Computed values

LDA (VWN) gives PdNi2Al (P4/mmm) a calculated band gap of 0.00 eV.